Simulation summary

We ran the Bethe-Salpeter equation (on r²SCAN's bands, from HSE06's gap) on Tl₂GeF₆ in Fm-3m (gap: HSE06) and found that its optical gap (first bright exciton, based on the HSE06 fundamental gap) is 5.07 eV.

We ran the Bethe-Salpeter equation (on r²SCAN's bands, from HSE06's gap) on VNa₂KO₄ in Pmn2₁ (gap: HSE06) and found that its optical gap (first bright exciton, based on the HSE06 fundamental gap) is 2.85 eV.

We ran the Bethe-Salpeter equation (on r²SCAN's bands, from HSE06's gap) on BiCs₄SbCl₁₂ in R-3m (gap: HSE06) and found that its optical gap (first bright exciton, based on the HSE06 fundamental gap) is 0.67 eV.

We ran the Bethe-Salpeter equation (on r²SCAN's bands, from HSE06's gap) on AlCsI₄ in I-4 (gap: HSE06) and found that its optical gap (first bright exciton, based on the HSE06 fundamental gap) is 3.83 eV.

When double perovskite WCdBa₂O₆ (gap: HSE06) is calculated with the Bethe-Salpeter equation (on r²SCAN's bands, from HSE06's gap), the optical gap (first bright exciton, based on the HSE06 fundamental gap) is 3.97 eV.

When LiHS in C2 (gap: HSE06) is calculated with the Bethe-Salpeter equation (on r²SCAN's bands, from HSE06's gap), the optical gap (first bright exciton, based on the HSE06 fundamental gap) is 4.25 eV.

We ran the Bethe-Salpeter equation (on r²SCAN's bands, from HSE06's gap) on CsTaB2O6 in Pmn21 (gap: HSE06) and found that its optical gap (first bright exciton, based on the HSE06 fundamental gap) is 4.52 eV.

When TaZnO₃F in Amm2 (gap: HSE06) is calculated with the Bethe-Salpeter equation (on r²SCAN's bands, from HSE06's gap), the optical gap (first bright exciton, based on the HSE06 fundamental gap) is 4.18 eV.

When ThBa₂O₄ in Pbam (gap: HSE06) is calculated with the Bethe-Salpeter equation (on r²SCAN's bands, from HSE06's gap), the optical gap (first bright exciton, based on the HSE06 fundamental gap) is 4.38 eV.

When Li2TaSbO6 in R3 (gap: HSE06) is calculated with the Bethe-Salpeter equation (on r²SCAN's bands, from HSE06's gap), the optical gap (first bright exciton, based on the HSE06 fundamental gap) is 4.83 eV.

We ran the Bethe-Salpeter equation (on r²SCAN's bands, from HSE06's gap) on Cs₂SiF₆ in Fm-3m (gap: HSE06) and found that its optical gap (first bright exciton, based on the HSE06 fundamental gap) is 8.10 eV.

When Hg₂CaF₆ in P-62m (gap: HSE06) is calculated with the Bethe-Salpeter equation (on r²SCAN's bands, from HSE06's gap), the optical gap (first bright exciton, based on the HSE06 fundamental gap) is 3.34 eV.

We ran the Bethe-Salpeter equation (on r²SCAN's bands, from HSE06's gap) on TiCs₂Br₆ in Fm-3m (gap: HSE06) and found that its optical gap (first bright exciton, based on the HSE06 fundamental gap) is 1.75 eV.

When CaBe(CO3)2 in C2 (gap: HSE06) is calculated with the Bethe-Salpeter equation (on r²SCAN's bands, from HSE06's gap), the optical gap (first bright exciton, based on the HSE06 fundamental gap) is 5.80 eV.

When vacancy-ordered double perovskite HfCs₂Br₆ in Fm-3m (gap: HSE06) is calculated with the Bethe-Salpeter equation (on r²SCAN's bands, from HSE06's gap), the optical gap (first bright exciton, based on the HSE06 fundamental gap) is 3.30 eV.

When PtMgO₃ in R-3 (gap: HSE06) is calculated with the Bethe-Salpeter equation (on r²SCAN's bands, from HSE06's gap), the optical gap (first bright exciton, based on the HSE06 fundamental gap) is 2.95 eV.

We ran the Bethe-Salpeter equation (on r²SCAN's bands, from HSE06's gap) on PtBr₄ in I4₁/a (gap: HSE06) and found that its optical gap (first bright exciton, based on the HSE06 fundamental gap) is 1.74 eV.

We ran the Bethe-Salpeter equation (on r²SCAN's bands, from HSE06's gap) on CsCu2I3 in Cmcm (gap: HSE06) and found that its optical gap (first bright exciton, based on the HSE06 fundamental gap) is 3.23 eV.

When alpha-Al2O3 in R-3c (gap: HSE06) is calculated with the Bethe-Salpeter equation (on r²SCAN's bands, from HSE06's gap), the optical gap (first bright exciton, based on the HSE06 fundamental gap) is 7.59 eV.

When MgBaNH in P4/nmm (gap: HSE06) is calculated with the Bethe-Salpeter equation (on r²SCAN's bands, from HSE06's gap), the optical gap (first bright exciton, based on the HSE06 fundamental gap) is 2.91 eV.

We ran the Bethe-Salpeter equation (on r²SCAN's bands, from HSE06's gap) on BaBO₂Cl in P2₁ (gap: HSE06) and found that its optical gap (first bright exciton, based on the HSE06 fundamental gap) is 6.03 eV.

When LuKRb₂Br₆ in P2₁/c (gap: HSE06) is calculated with the Bethe-Salpeter equation (on r²SCAN's bands, from HSE06's gap), the optical gap (first bright exciton, based on the HSE06 fundamental gap) is 4.28 eV.

When ZrCaK₂Se₄ in C2/m (gap: HSE06) is calculated with the Bethe-Salpeter equation (on r²SCAN's bands, from HSE06's gap), the optical gap (first bright exciton, based on the HSE06 fundamental gap) is 1.32 eV.

When BeSO₄ in P3₁21 (gap: HSE06) is calculated with the Bethe-Salpeter equation (on r²SCAN's bands, from HSE06's gap), the optical gap (first bright exciton, based on the HSE06 fundamental gap) is 7.90 eV.